{"compound": "ordered AlP0.5As0.5", "space_group": "Pmn21, No. 31", "method": "DFT (PBEsol)", "average volume per atom [A^3/atom]": 21.7}